Relaxed structures from a DFT study of these cases, among others:
- the reaction 1/2 H2(g) → H(surface) on initially bare diamond(100), with symmetric dimers (2×1), after adsorbing 2.0 H per nm²
- the reaction H(g) → H(surface) on initially bare diamond(100), with symmetric dimers (2×1), after adsorbing 2.0 H per nm²
- the removal of one surface atom as CH(g) on initially bare diamond(100), with symmetric dimers (2×1), after adsorbing 2.0 H per nm²
- the removal of one surface atom as CH2(g) on initially bare diamond(100), with symmetric dimers (2×1), after adsorbing 2.0 H per nm²
- the removal of one surface atom as C(g) on bare diamond(100), with symmetric dimers (2×1)
- the reaction 1/2 H2(g) → H(surface) on initially bare diamond(100), with symmetric dimers (2×1), after adsorbing 4.0 H per nm²
- the reaction H(g) → H(surface) on initially bare diamond(100), with symmetric dimers (2×1), after adsorbing 4.0 H per nm²
- the removal of one surface atom as CH(g) on initially bare diamond(100), with symmetric dimers (2×1), after adsorbing 4.0 H per nm²

They can include metastable forms and reference structures, such as a clean host or a free molecule. Learned potentials proposed many of the starting structures, and made any amorphous part.

The surface at one coverage (C128H18), relaxed in r2SCAN+rVV10 with the first 64 atoms held:
146
Lattice="10.0616 0 0 0 10.0616 0 0 0 27" pbc="T T F"
H 0.001 0.067 2
H 2.516 0.067 2
H 5.032 0.066 2
H 7.547 0.067 2
H 0.001 2.549 2.038
H 2.516 2.549 2.038
H 5.032 2.549 2.038
H 7.547 2.549 2.038
H 0 5.096 2.001
H 2.516 5.096 2.001
H 5.031 5.096 2.001
H 7.546 5.096 2.001
H 0 7.579 2.038
H 2.516 7.579 2.038
H 5.031 7.579 2.038
H 7.546 7.579 2.038
C 0.001 0.481 3.013
C 2.516 0.481 3.013
C 5.032 0.481 3.013
C 7.547 0.481 3.013
C 0.001 2.103 3.038
C 2.516 2.103 3.038
C 5.032 2.103 3.038
C 7.547 2.103 3.038
C 0.001 5.511 3.013
C 2.516 5.511 3.014
C 5.031 5.511 3.014
C 7.547 5.511 3.014
C 0 7.133 3.038
C 2.516 7.133 3.038
C 5.031 7.133 3.038
C 7.547 7.133 3.038
C 1.258 0.115 3.818
C 3.774 0.115 3.818
C 6.289 0.115 3.818
C 8.805 0.115 3.818
C 1.258 5.146 3.818
C 3.774 5.146 3.818
C 6.289 5.146 3.818
C 8.804 5.146 3.818
C 1.258 2.451 3.853
C 3.774 2.451 3.853
C 6.289 2.451 3.853
C 8.805 2.451 3.853
C 1.258 7.481 3.852
C 3.774 7.481 3.853
C 6.289 7.481 3.853
C 8.804 7.481 3.853
C 1.258 3.819 4.641
C 3.774 3.819 4.641
C 6.289 3.819 4.641
C 8.804 3.819 4.641
C 1.258 8.85 4.641
C 3.774 8.85 4.641
C 6.289 8.85 4.641
C 8.804 8.85 4.641
C 1.258 1.255 4.829
C 3.774 1.255 4.829
C 6.289 1.255 4.829
C 8.805 1.255 4.829
C 1.258 6.286 4.829
C 3.774 6.286 4.83
C 6.289 6.286 4.83
C 8.804 6.286 4.83
C 0.001 3.819 5.564
C 2.513 3.819 5.57
C 5.031 3.82 5.565
C 7.549 3.819 5.57
C 0.001 8.851 5.563
C 2.516 8.851 5.564
C 5.031 8.851 5.565
C 7.546 8.851 5.564
C 0.001 1.259 5.679
C 2.514 1.26 5.684
C 5.031 1.258 5.68
C 7.549 1.26 5.684
C 0.001 6.289 5.679
C 2.516 6.288 5.68
C 5.031 6.288 5.681
C 7.546 6.288 5.68
C 0.001 2.563 6.438
C 5.031 2.564 6.439
C 0.001 7.595 6.438
C 2.516 7.595 6.439
C 5.031 7.595 6.44
C 7.546 7.595 6.439
C 2.507 2.563 6.453
C 7.556 2.563 6.453
C 0.001 0.013 6.592
C 2.516 0.014 6.596
C 5.031 0.014 6.598
C 7.547 0.014 6.596
C 0.001 5.045 6.593
C 2.515 5.045 6.596
C 5.031 5.044 6.598
C 7.547 5.045 6.596
C 1.234 2.565 7.297
C 3.773 2.566 7.279
C 6.29 2.566 7.279
C 8.829 2.565 7.297
C 1.258 7.597 7.276
C 3.774 7.597 7.277
C 6.289 7.597 7.277
C 8.804 7.597 7.276
C 1.257 0.015 7.531
C 3.773 0.014 7.538
C 6.29 0.014 7.538
C 8.805 0.015 7.531
C 1.258 5.043 7.531
C 3.773 5.044 7.538
C 6.29 5.044 7.538
C 8.805 5.043 7.531
C 1.243 1.379 8.315
C 3.772 1.374 8.325
C 6.29 1.374 8.325
C 8.82 1.379 8.315
C 1.243 3.707 8.339
C 8.82 3.707 8.339
C 1.258 6.404 8.323
C 3.773 6.405 8.325
C 6.289 6.405 8.325
C 8.805 6.404 8.323
C 1.258 8.744 8.348
C 3.773 8.742 8.35
C 6.289 8.742 8.35
C 8.805 8.744 8.348
C 3.772 3.711 8.35
C 6.29 3.711 8.35
C 2.507 1.843 8.999
C 5.031 1.838 9.016
C 7.556 1.843 8.999
C 2.507 3.231 9.014
C 5.031 3.235 9.032
C 7.556 3.231 9.014
C 0.001 6.87 9.01
C 2.515 6.87 9.012
C 5.031 6.87 9.013
C 7.548 6.87 9.012
C 0.001 8.266 9.026
C 2.515 8.266 9.027
C 5.031 8.266 9.028
C 7.547 8.266 9.027
C 0.001 1.731 9.14
C 0.001 3.342 9.157
H 0.001 1.285 10.134
H 0.001 3.766 10.161

The surface at one coverage (C128H20), relaxed in r2SCAN+rVV10 with the first 64 atoms held:
148
Lattice="10.0616 0 0 0 10.0616 0 0 0 27" pbc="T T F"
H 0.001 0.067 2
H 2.516 0.067 2
H 5.032 0.066 2
H 7.547 0.067 2
H 0.001 2.549 2.038
H 2.516 2.549 2.038
H 5.032 2.549 2.038
H 7.547 2.549 2.038
H 0 5.096 2.001
H 2.516 5.096 2.001
H 5.031 5.096 2.001
H 7.546 5.096 2.001
H 0 7.579 2.038
H 2.516 7.579 2.038
H 5.031 7.579 2.038
H 7.546 7.579 2.038
C 0.001 0.481 3.013
C 2.516 0.481 3.013
C 5.032 0.481 3.013
C 7.547 0.481 3.013
C 0.001 2.103 3.038
C 2.516 2.103 3.038
C 5.032 2.103 3.038
C 7.547 2.103 3.038
C 0.001 5.511 3.013
C 2.516 5.511 3.014
C 5.031 5.511 3.014
C 7.547 5.511 3.014
C 0 7.133 3.038
C 2.516 7.133 3.038
C 5.031 7.133 3.038
C 7.547 7.133 3.038
C 1.258 0.115 3.818
C 3.774 0.115 3.818
C 6.289 0.115 3.818
C 8.805 0.115 3.818
C 1.258 5.146 3.818
C 3.774 5.146 3.818
C 6.289 5.146 3.818
C 8.804 5.146 3.818
C 1.258 2.451 3.853
C 3.774 2.451 3.853
C 6.289 2.451 3.853
C 8.805 2.451 3.853
C 1.258 7.481 3.852
C 3.774 7.481 3.853
C 6.289 7.481 3.853
C 8.804 7.481 3.853
C 1.258 3.819 4.641
C 3.774 3.819 4.641
C 6.289 3.819 4.641
C 8.804 3.819 4.641
C 1.258 8.85 4.641
C 3.774 8.85 4.641
C 6.289 8.85 4.641
C 8.804 8.85 4.641
C 1.258 1.255 4.829
C 3.774 1.255 4.829
C 6.289 1.255 4.829
C 8.805 1.255 4.829
C 1.258 6.286 4.829
C 3.774 6.286 4.83
C 6.289 6.286 4.83
C 8.804 6.286 4.83
C 0.001 3.817 5.574
C 2.516 3.819 5.563
C 5.031 3.817 5.574
C 7.547 3.819 5.563
C 0.001 8.852 5.563
C 2.516 8.851 5.563
C 5.031 8.852 5.563
C 7.547 8.851 5.563
C 0.001 1.261 5.687
C 2.516 1.259 5.678
C 5.031 1.261 5.687
C 7.547 1.259 5.678
C 0.001 6.288 5.679
C 2.516 6.288 5.679
C 5.031 6.288 5.68
C 7.547 6.288 5.679
C 2.516 2.563 6.437
C 7.547 2.563 6.437
C 0.001 7.595 6.438
C 2.516 7.595 6.438
C 5.031 7.595 6.438
C 7.547 7.595 6.438
C 0.001 2.561 6.464
C 5.031 2.561 6.464
C 0.001 0.013 6.594
C 2.516 0.013 6.592
C 5.031 0.013 6.594
C 7.547 0.013 6.592
C 0.001 5.044 6.595
C 2.516 5.045 6.593
C 5.031 5.044 6.595
C 7.547 5.045 6.593
C 1.282 2.564 7.297
C 3.75 2.564 7.297
C 6.313 2.564 7.297
C 8.781 2.564 7.297
C 1.258 7.597 7.275
C 3.774 7.597 7.275
C 6.289 7.597 7.275
C 8.804 7.597 7.275
C 1.259 0.016 7.53
C 3.773 0.016 7.53
C 6.289 0.016 7.53
C 8.804 0.015 7.53
C 1.258 5.042 7.531
C 3.773 5.042 7.531
C 6.289 5.042 7.531
C 8.804 5.042 7.531
C 1.272 1.379 8.315
C 3.76 1.379 8.315
C 6.303 1.379 8.315
C 8.79 1.379 8.315
C 1.272 3.707 8.339
C 3.76 3.707 8.339
C 6.303 3.707 8.339
C 8.79 3.707 8.339
C 1.258 6.403 8.322
C 3.773 6.403 8.322
C 6.289 6.403 8.322
C 8.804 6.403 8.322
C 1.258 8.744 8.347
C 3.773 8.744 8.347
C 6.289 8.744 8.347
C 8.804 8.744 8.347
C 0.001 1.846 8.985
C 5.031 1.846 8.985
C 0.001 3.228 9
C 5.031 3.228 9
C 0.001 6.869 9.01
C 2.516 6.87 9.009
C 5.031 6.869 9.01
C 7.547 6.87 9.009
C 0.001 8.266 9.025
C 2.516 8.266 9.025
C 5.031 8.266 9.025
C 7.547 8.266 9.025
C 2.516 1.731 9.141
C 7.547 1.731 9.141
C 2.516 3.342 9.158
C 7.547 3.342 9.158
H 2.516 1.285 10.135
H 7.547 1.285 10.135
H 2.516 3.766 10.162
H 7.547 3.766 10.162

The surface at one coverage (C128H20), relaxed in r2SCAN+rVV10 with the first 64 atoms held:
148
Lattice="10.0616 0 0 0 10.0616 0 0 0 27" pbc="T T F"
H 0.001 0.067 2
H 2.516 0.067 2
H 5.032 0.066 2
H 7.547 0.067 2
H 0.001 2.549 2.038
H 2.516 2.549 2.038
H 5.032 2.549 2.038
H 7.547 2.549 2.038
H 0 5.096 2.001
H 2.516 5.096 2.001
H 5.031 5.096 2.001
H 7.546 5.096 2.001
H 0 7.579 2.038
H 2.516 7.579 2.038
H 5.031 7.579 2.038
H 7.546 7.579 2.038
C 0.001 0.481 3.013
C 2.516 0.481 3.013
C 5.032 0.481 3.013
C 7.547 0.481 3.013
C 0.001 2.103 3.038
C 2.516 2.103 3.038
C 5.032 2.103 3.038
C 7.547 2.103 3.038
C 0.001 5.511 3.013
C 2.516 5.511 3.014
C 5.031 5.511 3.014
C 7.547 5.511 3.014
C 0 7.133 3.038
C 2.516 7.133 3.038
C 5.031 7.133 3.038
C 7.547 7.133 3.038
C 1.258 0.115 3.818
C 3.774 0.115 3.818
C 6.289 0.115 3.818
C 8.805 0.115 3.818
C 1.258 5.146 3.818
C 3.774 5.146 3.818
C 6.289 5.146 3.818
C 8.804 5.146 3.818
C 1.258 2.451 3.853
C 3.774 2.451 3.853
C 6.289 2.451 3.853
C 8.805 2.451 3.853
C 1.258 7.481 3.852
C 3.774 7.481 3.853
C 6.289 7.481 3.853
C 8.804 7.481 3.853
C 1.258 3.819 4.641
C 3.774 3.819 4.641
C 6.289 3.819 4.641
C 8.804 3.819 4.641
C 1.258 8.85 4.641
C 3.774 8.85 4.641
C 6.289 8.85 4.641
C 8.804 8.85 4.641
C 1.258 1.255 4.829
C 3.774 1.255 4.829
C 6.289 1.255 4.829
C 8.805 1.255 4.829
C 1.258 6.286 4.829
C 3.774 6.286 4.83
C 6.289 6.286 4.83
C 8.804 6.286 4.83
C 2.516 3.82 5.563
C 5.034 3.819 5.569
C 7.547 3.82 5.564
C 10.059 3.819 5.569
C 0.004 8.85 5.568
C 5.028 8.85 5.568
C 2.516 8.85 5.563
C 7.547 8.851 5.562
C 2.516 1.258 5.678
C 5.034 1.259 5.683
C 7.547 1.258 5.679
C 10.06 1.259 5.683
C 0.003 6.29 5.683
C 2.516 6.289 5.679
C 5.029 6.29 5.683
C 7.547 6.289 5.679
C 2.516 2.564 6.437
C 7.547 2.563 6.438
C 2.516 7.594 6.438
C 7.547 7.595 6.437
C 5.041 2.563 6.451
C 10.052 2.563 6.451
C 0.01 7.593 6.451
C 5.022 7.593 6.451
C 0.001 0.013 6.594
C 2.516 0.015 6.592
C 5.031 0.013 6.594
C 7.547 0.012 6.592
C 0 5.044 6.594
C 2.516 5.043 6.592
C 5.032 5.044 6.594
C 7.547 5.046 6.592
C 1.258 2.566 7.276
C 3.774 2.566 7.276
C 6.314 2.565 7.296
C 8.78 2.565 7.296
C 1.283 7.596 7.296
C 3.749 7.596 7.296
C 6.288 7.597 7.276
C 8.805 7.597 7.276
C 1.258 0.012 7.53
C 3.773 0.012 7.53
C 6.289 0.015 7.53
C 8.804 0.015 7.53
C 1.259 5.046 7.53
C 3.773 5.046 7.53
C 6.289 5.043 7.53
C 8.804 5.043 7.53
C 1.257 1.373 8.323
C 3.775 1.373 8.323
C 6.304 1.378 8.314
C 8.789 1.378 8.314
C 1.257 3.712 8.347
C 3.775 3.712 8.347
C 6.304 3.708 8.339
C 8.789 3.708 8.339
C 1.274 6.409 8.314
C 3.758 6.409 8.314
C 6.288 6.404 8.323
C 8.806 6.404 8.323
C 1.274 8.739 8.338
C 3.758 8.739 8.339
C 6.287 8.743 8.347
C 8.806 8.743 8.347
C 2.516 1.839 9.012
C 5.04 1.842 8.997
C 10.053 1.843 8.997
C 2.516 3.235 9.027
C 5.04 3.232 9.013
C 10.053 3.231 9.013
C 0.009 6.873 8.997
C 5.022 6.873 8.997
C 7.547 6.87 9.012
C 0.009 8.262 9.012
C 5.022 8.262 9.012
C 7.547 8.266 9.027
C 7.547 1.73 9.139
C 2.516 6.761 9.139
C 7.547 3.342 9.156
C 2.516 8.373 9.156
H 7.547 1.284 10.133
H 2.516 6.316 10.133
H 7.547 3.767 10.16
H 2.516 8.798 10.16

The surface at one coverage (C128H24), relaxed in r2SCAN+rVV10 with the first 64 atoms held:
152
Lattice="10.0616 0 0 0 10.0616 0 0 0 27" pbc="T T F"
H 0.001 0.067 2
H 2.516 0.067 2
H 5.032 0.066 2
H 7.547 0.067 2
H 0.001 2.549 2.038
H 2.516 2.549 2.038
H 5.032 2.549 2.038
H 7.547 2.549 2.038
H 0 5.096 2.001
H 2.516 5.096 2.001
H 5.031 5.096 2.001
H 7.546 5.096 2.001
H 0 7.579 2.038
H 2.516 7.579 2.038
H 5.031 7.579 2.038
H 7.546 7.579 2.038
C 0.001 0.481 3.013
C 2.516 0.481 3.013
C 5.032 0.481 3.013
C 7.547 0.481 3.013
C 0.001 2.103 3.038
C 2.516 2.103 3.038
C 5.032 2.103 3.038
C 7.547 2.103 3.038
C 0.001 5.511 3.013
C 2.516 5.511 3.014
C 5.031 5.511 3.014
C 7.547 5.511 3.014
C 0 7.133 3.038
C 2.516 7.133 3.038
C 5.031 7.133 3.038
C 7.547 7.133 3.038
C 1.258 0.115 3.818
C 3.774 0.115 3.818
C 6.289 0.115 3.818
C 8.805 0.115 3.818
C 1.258 5.146 3.818
C 3.774 5.146 3.818
C 6.289 5.146 3.818
C 8.804 5.146 3.818
C 1.258 2.451 3.853
C 3.774 2.451 3.853
C 6.289 2.451 3.853
C 8.805 2.451 3.853
C 1.258 7.481 3.852
C 3.774 7.481 3.853
C 6.289 7.481 3.853
C 8.804 7.481 3.853
C 1.258 3.819 4.641
C 3.774 3.819 4.641
C 6.289 3.819 4.641
C 8.804 3.819 4.641
C 1.258 8.85 4.641
C 3.774 8.85 4.641
C 6.289 8.85 4.641
C 8.804 8.85 4.641
C 1.258 1.255 4.829
C 3.774 1.255 4.829
C 6.289 1.255 4.829
C 8.805 1.255 4.829
C 1.258 6.286 4.829
C 3.774 6.286 4.83
C 6.289 6.286 4.83
C 8.804 6.286 4.83
C 0.001 3.82 5.561
C 2.516 3.817 5.572
C 5.031 3.82 5.561
C 7.547 3.817 5.572
C 0.001 8.848 5.571
C 5.031 8.848 5.571
C 2.516 8.85 5.561
C 7.547 8.85 5.561
C 0.001 1.258 5.677
C 2.516 1.261 5.685
C 5.032 1.258 5.677
C 7.547 1.261 5.685
C 0.001 6.292 5.685
C 2.516 6.289 5.677
C 5.031 6.292 5.685
C 7.547 6.289 5.677
C 0.001 2.563 6.435
C 5.031 2.563 6.435
C 2.516 7.594 6.435
C 7.547 7.594 6.435
C 2.516 2.561 6.462
C 7.547 2.561 6.462
C 0.001 7.592 6.462
C 5.031 7.592 6.462
C 0.001 0.012 6.588
C 2.516 0.013 6.588
C 5.031 0.012 6.588
C 7.547 0.013 6.588
C 0.001 5.044 6.588
C 2.516 5.043 6.588
C 5.031 5.044 6.588
C 7.547 5.043 6.588
C 1.235 2.564 7.294
C 3.797 2.564 7.294
C 6.266 2.564 7.294
C 8.828 2.564 7.294
C 1.282 7.595 7.294
C 3.75 7.595 7.294
C 6.312 7.595 7.294
C 8.781 7.595 7.294
C 1.258 0.013 7.522
C 3.774 0.013 7.522
C 6.289 0.013 7.522
C 8.805 0.013 7.522
C 1.258 5.044 7.522
C 3.773 5.044 7.522
C 6.289 5.044 7.522
C 8.804 5.044 7.522
C 1.244 1.376 8.311
C 3.787 1.376 8.311
C 6.275 1.376 8.311
C 8.818 1.376 8.311
C 1.245 3.709 8.336
C 3.787 3.709 8.336
C 6.275 3.709 8.336
C 8.818 3.709 8.336
C 1.272 6.407 8.311
C 3.76 6.407 8.311
C 6.303 6.407 8.311
C 8.791 6.407 8.311
C 1.272 8.741 8.336
C 3.76 8.741 8.336
C 6.303 8.74 8.336
C 8.791 8.74 8.336
C 2.516 1.846 8.982
C 7.547 1.846 8.982
C 2.516 3.229 8.997
C 7.547 3.229 8.997
C 0.001 6.877 8.982
C 5.031 6.877 8.982
C 0.001 8.26 8.997
C 5.031 8.26 8.997
C 0.001 1.73 9.136
C 5.031 1.73 9.136
C 2.516 6.761 9.136
C 7.547 6.761 9.136
C 0.001 3.343 9.153
C 5.031 3.343 9.153
C 2.516 8.374 9.153
C 7.547 8.374 9.153
H 0.001 1.287 10.133
H 5.031 1.287 10.133
H 2.516 6.318 10.133
H 7.547 6.318 10.133
H 0.001 3.764 10.159
H 5.031 3.764 10.159
H 2.516 8.795 10.159
H 7.547 8.795 10.159

The surface at one coverage (C128H28), relaxed in r2SCAN+rVV10 with the first 64 atoms held:
156
Lattice="10.0616 0 0 0 10.0616 0 0 0 27" pbc="T T F"
H 0.001 0.067 2
H 2.516 0.067 2
H 5.032 0.066 2
H 7.547 0.067 2
H 0.001 2.549 2.038
H 2.516 2.549 2.038
H 5.032 2.549 2.038
H 7.547 2.549 2.038
H 0 5.096 2.001
H 2.516 5.096 2.001
H 5.031 5.096 2.001
H 7.546 5.096 2.001
H 0 7.579 2.038
H 2.516 7.579 2.038
H 5.031 7.579 2.038
H 7.546 7.579 2.038
C 0.001 0.481 3.013
C 2.516 0.481 3.013
C 5.032 0.481 3.013
C 7.547 0.481 3.013
C 0.001 2.103 3.038
C 2.516 2.103 3.038
C 5.032 2.103 3.038
C 7.547 2.103 3.038
C 0.001 5.511 3.013
C 2.516 5.511 3.014
C 5.031 5.511 3.014
C 7.547 5.511 3.014
C 0 7.133 3.038
C 2.516 7.133 3.038
C 5.031 7.133 3.038
C 7.547 7.133 3.038
C 1.258 0.115 3.818
C 3.774 0.115 3.818
C 6.289 0.115 3.818
C 8.805 0.115 3.818
C 1.258 5.146 3.818
C 3.774 5.146 3.818
C 6.289 5.146 3.818
C 8.804 5.146 3.818
C 1.258 2.451 3.853
C 3.774 2.451 3.853
C 6.289 2.451 3.853
C 8.805 2.451 3.853
C 1.258 7.481 3.852
C 3.774 7.481 3.853
C 6.289 7.481 3.853
C 8.804 7.481 3.853
C 1.258 3.819 4.641
C 3.774 3.819 4.641
C 6.289 3.819 4.641
C 8.804 3.819 4.641
C 1.258 8.85 4.641
C 3.774 8.85 4.641
C 6.289 8.85 4.641
C 8.804 8.85 4.641
C 1.258 1.255 4.829
C 3.774 1.255 4.829
C 6.289 1.255 4.829
C 8.805 1.255 4.829
C 1.258 6.286 4.829
C 3.774 6.286 4.83
C 6.289 6.286 4.83
C 8.804 6.286 4.83
C 2.516 3.817 5.569
C 5.035 3.817 5.564
C 7.547 3.816 5.57
C 10.059 3.817 5.564
C 0.004 8.848 5.564
C 2.516 8.847 5.569
C 5.028 8.848 5.564
C 7.547 8.847 5.569
C 2.516 1.261 5.682
C 5.034 1.26 5.678
C 7.547 1.261 5.683
C 10.06 1.26 5.678
C 0.003 6.291 5.678
C 2.516 6.292 5.683
C 5.029 6.291 5.679
C 7.547 6.292 5.683
C 5.042 2.561 6.447
C 10.052 2.561 6.447
C 0.011 7.592 6.447
C 5.021 7.592 6.447
C 2.516 2.561 6.46
C 7.547 2.56 6.461
C 2.516 7.591 6.461
C 7.547 7.592 6.46
C 0.001 0.012 6.581
C 2.516 0.014 6.583
C 5.031 0.012 6.581
C 7.547 0.01 6.582
C 0 5.043 6.581
C 2.516 5.041 6.583
C 5.032 5.043 6.581
C 7.547 5.045 6.583
C 1.233 2.564 7.294
C 3.799 2.564 7.294
C 6.291 2.563 7.311
C 8.802 2.563 7.311
C 1.26 7.594 7.311
C 3.771 7.594 7.311
C 6.264 7.595 7.294
C 8.83 7.595 7.294
C 1.258 0.012 7.511
C 3.774 0.012 7.511
C 6.289 0.014 7.511
C 8.805 0.014 7.511
C 1.258 5.045 7.511
C 3.774 5.045 7.511
C 6.289 5.043 7.511
C 8.805 5.043 7.511
C 1.242 1.374 8.308
C 3.789 1.374 8.308
C 6.292 1.377 8.297
C 8.802 1.377 8.297
C 1.242 3.712 8.332
C 3.789 3.712 8.332
C 6.292 3.708 8.321
C 8.802 3.708 8.321
C 1.261 6.408 8.297
C 3.771 6.408 8.297
C 6.273 6.405 8.308
C 8.82 6.405 8.308
C 1.261 8.739 8.321
C 3.771 8.739 8.321
C 6.273 8.742 8.332
C 8.82 8.742 8.332
C 2.516 1.845 8.981
C 2.516 3.229 8.996
C 7.547 6.876 8.981
C 7.547 8.261 8.996
C 5.044 1.729 9.12
C 7.547 1.725 9.109
C 10.05 1.728 9.12
C 5.044 3.344 9.138
C 7.547 3.348 9.127
C 10.05 3.344 9.138
C 0.013 6.76 9.12
C 2.516 6.756 9.109
C 5.019 6.76 9.12
C 0.013 8.375 9.137
C 2.516 8.379 9.127
C 5.019 8.375 9.138
H 5.044 1.289 10.121
H 7.547 1.278 10.108
H 10.05 1.289 10.121
H 5.044 3.761 10.147
H 7.547 3.773 10.135
H 10.049 3.761 10.147
H 0.013 6.321 10.121
H 2.516 6.309 10.108
H 5.019 6.321 10.121
H 0.013 8.793 10.147
H 2.516 8.804 10.135
H 5.018 8.793 10.147

The surface at one coverage (C128H32), relaxed in r2SCAN+rVV10 with the first 64 atoms held:
160
Lattice="10.0616 0 0 0 10.0616 0 0 0 27" pbc="T T F"
H 0.001 0.067 2
H 2.516 0.067 2
H 5.032 0.066 2
H 7.547 0.067 2
H 0.001 2.549 2.038
H 2.516 2.549 2.038
H 5.032 2.549 2.038
H 7.547 2.549 2.038
H 0 5.096 2.001
H 2.516 5.096 2.001
H 5.031 5.096 2.001
H 7.546 5.096 2.001
H 0 7.579 2.038
H 2.516 7.579 2.038
H 5.031 7.579 2.038
H 7.546 7.579 2.038
C 0.001 0.481 3.013
C 2.516 0.481 3.013
C 5.032 0.481 3.013
C 7.547 0.481 3.013
C 0.001 2.103 3.038
C 2.516 2.103 3.038
C 5.032 2.103 3.038
C 7.547 2.103 3.038
C 0.001 5.511 3.013
C 2.516 5.511 3.014
C 5.031 5.511 3.014
C 7.547 5.511 3.014
C 0 7.133 3.038
C 2.516 7.133 3.038
C 5.031 7.133 3.038
C 7.547 7.133 3.038
C 1.258 0.115 3.818
C 3.774 0.115 3.818
C 6.289 0.115 3.818
C 8.805 0.115 3.818
C 1.258 5.146 3.818
C 3.774 5.146 3.818
C 6.289 5.146 3.818
C 8.804 5.146 3.818
C 1.258 2.451 3.853
C 3.774 2.451 3.853
C 6.289 2.451 3.853
C 8.805 2.451 3.853
C 1.258 7.481 3.852
C 3.774 7.481 3.853
C 6.289 7.481 3.853
C 8.804 7.481 3.853
C 1.258 3.819 4.641
C 3.774 3.819 4.641
C 6.289 3.819 4.641
C 8.804 3.819 4.641
C 1.258 8.85 4.641
C 3.774 8.85 4.641
C 6.289 8.85 4.641
C 8.804 8.85 4.641
C 1.258 1.255 4.829
C 3.774 1.255 4.829
C 6.289 1.255 4.829
C 8.805 1.255 4.829
C 1.258 6.286 4.829
C 3.774 6.286 4.83
C 6.289 6.286 4.83
C 8.804 6.286 4.83
C 0.001 3.816 5.567
C 2.516 3.816 5.567
C 5.031 3.816 5.567
C 7.547 3.816 5.567
C 0.001 8.847 5.567
C 2.516 8.847 5.567
C 5.031 8.847 5.567
C 7.547 8.847 5.567
C 0.001 1.262 5.68
C 2.516 1.262 5.68
C 5.031 1.262 5.68
C 7.547 1.262 5.68
C 0.001 6.292 5.681
C 2.516 6.292 5.681
C 5.031 6.292 5.681
C 7.547 6.292 5.681
C 0.001 2.559 6.459
C 2.516 2.559 6.459
C 5.031 2.559 6.459
C 7.547 2.559 6.459
C 0.001 7.59 6.459
C 2.516 7.59 6.459
C 5.031 7.59 6.459
C 7.547 7.59 6.459
C 0.001 0.012 6.575
C 2.516 0.012 6.575
C 5.031 0.012 6.575
C 7.547 0.012 6.575
C 0.001 5.042 6.576
C 2.516 5.042 6.576
C 5.031 5.042 6.576
C 7.547 5.042 6.576
C 1.258 2.562 7.312
C 3.774 2.562 7.312
C 6.289 2.562 7.312
C 8.805 2.562 7.312
C 1.258 7.593 7.311
C 3.774 7.593 7.311
C 6.289 7.593 7.312
C 8.804 7.593 7.311
C 1.258 0.012 7.5
C 3.774 0.012 7.5
C 6.289 0.012 7.5
C 8.804 0.012 7.5
C 1.258 5.043 7.5
C 3.774 5.043 7.5
C 6.289 5.043 7.5
C 8.804 5.043 7.5
C 1.258 1.374 8.293
C 3.774 1.374 8.293
C 6.289 1.374 8.293
C 8.805 1.374 8.293
C 1.258 3.711 8.318
C 3.774 3.71 8.318
C 6.289 3.71 8.318
C 8.805 3.71 8.318
C 1.258 6.405 8.293
C 3.774 6.405 8.294
C 6.289 6.405 8.294
C 8.804 6.405 8.293
C 1.258 8.741 8.318
C 3.774 8.741 8.318
C 6.289 8.741 8.318
C 8.804 8.741 8.318
C 0.001 1.725 9.107
C 2.516 1.725 9.107
C 5.031 1.725 9.107
C 7.547 1.725 9.107
C 0.001 3.347 9.124
C 2.516 3.347 9.124
C 5.031 3.347 9.124
C 7.547 3.347 9.124
C 0.001 6.756 9.107
C 2.516 6.756 9.107
C 5.031 6.756 9.107
C 7.547 6.756 9.107
C 0.001 8.378 9.124
C 2.516 8.378 9.124
C 5.031 8.378 9.124
C 7.547 8.378 9.124
H 0.001 1.286 10.109
H 2.516 1.286 10.109
H 5.031 1.286 10.109
H 7.547 1.286 10.109
H 0.001 3.765 10.136
H 2.516 3.765 10.136
H 5.031 3.765 10.136
H 7.547 3.765 10.136
H 0.001 6.317 10.109
H 2.516 6.317 10.11
H 5.031 6.317 10.11
H 7.547 6.317 10.11
H 0.001 8.796 10.136
H 2.516 8.796 10.136
H 5.031 8.796 10.136
H 7.547 8.796 10.136
